DFT results

formula, space group, case, theory, remark, result
Ca3Au4, R-3, r2SCAN structure, HSE06 + Boltzmann transport with a constant relaxation time, the same calculation in r2SCAN missed its lab check on Hall coefficients for a constant mean free path, ordinary weak-field Hall coefficient at 295 K (negative if electron-like) (field along a) -1.20 ×10⁻¹⁰ m³/C; ordinary weak-field Hall coefficient at 295 K (negative if electron-like) (field along c) -5.11 ×10⁻¹⁰ m³/C; ordinary weak-field Hall coefficient at 295 K (negative if electron-like) (averaged over directions) -2.51 ×10⁻¹⁰ m³/C
amorphous Ga-Zn mixed oxide with a molar Ga-to-Zn ratio of 5:1, -, "Ga atom (neighbours O at 1.84, 1.89, 1.95, 2.01 and 2.02 Å; nearest metal Ga at 2.81 Å; 4.15 Å from the defect) at an O vacancy (charge +1; the missing O was bonded to 2 Ga and 2 Zn; nearest metals Ga at 1.8 Å, Zn at 2.0 Å, Zn at 2.2 Å, Ga at 2.3 Å and Ga at 3.2 Å)", LAK on r2SCAN geometries, not checked against measurements; a learned potential made the glass; the isotropic part lacks core polarization; this form is never the stable one in HSE06, isotropic ⁶⁹Ga hyperfine coupling 93.0 MHz; principal ⁶⁹Ga hyperfine value (smallest in size) 89.0 MHz; principal ⁶⁹Ga hyperfine value (middle in size) 89.0 MHz; principal ⁶⁹Ga hyperfine value (largest in size) 100 MHz
Si(100)-(2×1) with H-Si-Si-H surface dimers (one H per dimer atom), -, "reaction Si-H* + SnCl4 → Si-Cl* + SnHCl3, 1.18 nm² cell", HSE06-D3(BJ)//r2SCAN+rVV10, r2SCAN+rVV10 missed its lab check on barriers, activation barrier (from the adsorbed state) 1.04 eV; transition-state energy (relative to the separated reactants) 0.47 eV
gas-phase ion-pair dissociation e⁻ + SiF2Cl → SiFCl⁺ + F⁻ + e⁻, -, -, B2GP-PLYP-D3(BJ)//ωB97X-D3(BJ), not checked against measurements, thermochemical threshold energy at 0 K 11.24 eV
P42/nmc HfO2 containing 1.56% uncompensated V_O per O site, -, "stress-free, Hf32O63 cell", HSE06 hybrid DFT, not checked against measurements, shortest edge of the pseudocubic cell 5.055 Å; middle edge of the pseudocubic cell 5.055 Å; longest edge of the pseudocubic cell 5.183 Å
gaseous acnac, -, name: the neutral radical of the 4-methylamino-3-penten-2-onato ligand, ωB97M-V//ωB97X-D3(BJ), -, adiabatic electron affinity 2.27 eV
a-InGaZnO (In:Ga:Zn = 3:1:1), -, "In atom (bonded to 6 O; 3.59 Å from the defect) at interstitial H (charge -1; as a hydroxyl; nearest metals Ga at 2.4 Å, Zn at 2.7 Å, Ga at 2.8 Å, Zn at 2.8 Å and Zn at 3.0 Å)", LAK on r2SCAN geometries, "such values missed their lab check, which had only other elements; a learned potential made the glass; it may ionize in a larger cell; metals trap two of the electrons, and in HSE06 such forms are almost never as stable as charge +1; includes a lasting rearrangement of the glass; the sign means little, as η is near 1", quadrupole coupling C_Q of ¹¹⁵In -165 MHz
gas-phase reaction [LuMe3]2 → 2 LuMe3, -, -, a collision-limit estimate on CCSD(T)//PBE0-D3(BJ), not checked against measurements, log10 of an upper bound on the high-pressure rate constant in s⁻¹ (200 °C) -6.5; log10 of an upper bound on the high-pressure rate constant in s⁻¹ (300 °C) -2.1; log10 of an upper bound on the high-pressure rate constant in s⁻¹ (400 °C) 1.0
2H-MoS2, P63/mmc, "vacancy of Mo, net spin 1 μB at charge -1 and 0 μB at charge -2", HSE06 hybrid DFT, the spin is unsure; a lower electronic state was found; an unsure charge correction; such values missed their lab check, "relaxation energy (charge -1, from the geometry of charge -2) 0.12 eV; Huang Rhys factor (charge -1, from the geometry of charge -2) 6.3; effective phonon energy (charge -1, along the -1/-2 configuration coordinate) 18 meV; relaxation energy (charge -2, from the geometry of charge -1) 0.15 eV; Huang Rhys factor (charge -2, from the geometry of charge -1) 6.9; effective phonon energy (charge -2, along the -1/-2 configuration coordinate) 21 meV"
Cl adatom on Rh(111), -, -, r2SCAN+rVV10//rev-vdW-DF2, the same calculation in rev-vdW-DF2 missed its lab check on binding energies; the slab's lower magnetic state isn't used, harmonic free energy of adsorption at 10 Pa (200 °C) -2.80 eV; harmonic free energy of adsorption at 10 Pa (300 °C) -2.59 eV; harmonic free energy of adsorption at 10 Pa (400 °C) -2.38 eV
amorphous SiO2 with 4.1 OH per nm², -, "band of the O-H stretch of weakly hydrogen-bonded OH bonded to Si (the higher in wavenumber of 2 such; one mode per cell) at the reacting site before the step O-H* + O-MoCl4* → (O)2MoCl3* + HCl (earlier: MoCl5 binds at O-H and loses Cl as HCl), 1.5 nm² cell", rev-vdW-DF2, "not checked against measurements; one small patch, and a learned potential made the glass", "infrared intensity (per cell, field normal to the surface) 74 km/mol"
Hf(NMe2)4 adsorbed on β-Si3N4(0001) with 6.0 OH and 6.0 NH per nm², -, "coverage 0.67 per nm², reacted: HfC8H25N4 (with H from the surface, on O)", RPBE-D3//r2SCAN+rVV10, "not checked against measurements; the surface is metastable, as it has a lower form; other products may be lower", reactive adsorption energy from the gas (negative if exothermic) -1.88 eV